First-principles data

At the harmonic transition-state theory on r2SCAN+rVV10//rev-vdW-DF2 level, the reaction SiHI3* → SiHI2* + I* on Si-terminated CoSi2(111) (remark: the same calculation in rev-vdW-DF2 missed its lab check on barriers) shows a log10 k_fwd (s⁻¹) at 200 °C of 9.3, a log10 k_fwd (s⁻¹) at 300 °C of 9.9, a log10 k_fwd (s⁻¹) at 400 °C of 10.4, a log10 of the reverse rate coefficient in s⁻¹ per surface site at 300 °C, for unit coverages of the reacting species of -4.5 and a log10 of the reactive sticking probability at 300 °C of -2.1.